Calculations on Hf₆GaP₂ (No. 189) with SevenNet-0 (machine-learned potential) yield a K0 of 138 GPa. Calculations on Ta₂V₂GaGe (No. 12) with r2SCAN+SOC yield a V/N of 15.0 Å^3/atom. With PBEsol, we obtain for Cu₃AsSe₄(110) surface (No. 31) (slab thickness = 10.1 Å) a surface formation energy of 0.34 J m-2. With HSE06, we obtain for a neutral vacant Pb site (VPb) (site 1 of 4) in Mg₃Pb₄S₃Se₄ (No. 160) (pure-element reservoirs, 42-atom supercell) (remark: doubtful: it includes the strain energy of another functional's geometry) a ΔEf of 2.07 eV. With r2SCAN, we obtain for Pd₃AuBi₂Sb₆(0001) surface (No. 148) (slab thickness = 3.7 Å) a surface formation energy of 0.45 J m-2. Calculations on MgMnSi(100) surface (No. 129) (slab thickness = 3.8 Å) with HSE06 (remark: doubtful) yield a work function Φ of 3.98 eV. Calculations on a neutral Te vacancy (site 3 of 6) in Cd4Hg3SeTe6 (P1) (28-atom cell) with LDA yield a calculated largest gap near EF of 0.612 eV and a calculated E_gap (HOMO-LUMO) of 0.612 eV. With HSE06, we obtain for AcHO₂ (No. 11) a formation enthalpy of -2.63 eV atom⁻¹. Calculations on MnIrSn (F-43m) with r2SCAN yield a DOS near EF (about ±0.4 eV) of 0.652 states/eV per atom, a DOS spin polarization near EF of -30.86 %, a GH of 32.94 GPa, a modulus of elasticity (Hill average) of 91.08 GPa, a C11 of 174.3 GPa and a C12 of 106.9 GPa. With HSE06, we obtain for Mg₂Hg₂ZnS₅ (No. 8) a calculated largest gap near EF of 2.138 eV and a calculated E_gap (HOMO-LUMO) of 2.138 eV. With PET-OMAD-S (machine-learned potential), we obtain for KNaGe2As2 (P3m1) a formation enthalpy of -0.30 eV atom⁻¹. Calculations on neutral Ru on the Ir site (RuIr) in Mo₅RuIrAl (No. 25) (pure-element reservoirs, 32-atom supercell) with PBEsol yield a ΔEf of 0.66 eV. With AM05, we obtain for Ta₂W₅ (No. 166) a DOS near EF (about ±0.4 eV) of 0.418 states/eV per atom. With LDA, we obtain for the (001) surface of Sc2Mo2C3 (C2/m) (10.3 Å film) a DOS near EF (about ±0.2 eV) of 0.632 states/eV per atom. With r2SCAN, we obtain for a Zr substitutional on Ti (ZrTi) (next to 12 Mn and 4 Ti) in Ti₃Mn₈Ga (No. 156) (1 out of 9) a DOS near EF (about ±0.4 eV) of 1.051 states/eV per atom. With SevenNet-0 (machine-learned potential), we obtain for LaCuO₃ (No. 57) a formation enthalpy of -2.06 eV atom⁻¹. Calculations on GdLuO₃ (No. 62) with r2SCAN yield a magnetic moment of 1.40 Bohr magnetons per atom. Calculations on neutral interstitial Ga (Gaᵢ) in Ga₆As₅Sb (No. 25) (simulation box of 24 atoms) with AM05 yield a calculated E_gap (HOMO-LUMO) of 0.000 eV. Calculations on an In substitutional on Zn (InZn) in LaAuZnAs₂ (No. 156) (1 out of 9) with HSEsol (remark: doubtful) yield a DOS near EF (about ±0.4 eV) of 0.164 states/eV per atom. Calculations on PtCu6 (I4/mmm) with r2SCAN yield a DOS near EF (about ±0.2 eV) of 0.320 states/eV per atom. Calculations on a Pd substitutional on Pt (PdPt) in La₆Ir₂PtNi (No. 146) (1 out of 4) with SevenNet-l3i5 (machine-learned potential) yield a ΔE_sub of 0.86 eV. Calculations on La₅Ga₂(100) surface (No. 72) (slab thickness = 7.9 Å) with HSE12s yield a work function Φ of 3.46 eV. With r2SCAN, we obtain for neutral interstitial Hf (Hfᵢ) in Ca₂HfPt₄Ga₃ (No. 115) (pure-element reservoirs, 30-atom supercell) a ΔEf of 2.66 eV. Calculations on the (11-20) surface of Zn3S2Te (P3m1) (5.9 Å film) with HSE06 yield an electron affinity of 3.21 eV.